First-principles data

Crystal  Symmetry  Case  Functional  Result
Zr2Ir  I4/mcm  +3% shear strain between [100] and [001]  HSE06  average DOS within approximately ±0.2 eV of the Fermi level 0.701 states/eV per atom; strain energy per atom 2.787 meV atom⁻¹; shearing stress (τ) 1.472 GPa
silver zinc aluminum sulfide (AgZn₂AlS₄)  I-42m, no. 121  -  PBEsol  reciprocal of the direction-averaged inverse hole effective mass 0.532 m_0; GH 28.06 GPa; Young's modulus (Voigt–Reuss–Hill average) 75.08 GPa; C11 100.4 GPa; C12 65.21 GPa; C13 65.99 GPa
Hg₄Na₄TeSe₃  Cm, no. 8  -  r2SCAN  effective mass of electrons 0.37 m_0
intermetallic HfTaGa  P4/nmm, no. 129  -  PBEsol  cell volume per atom 18 Å³ per atom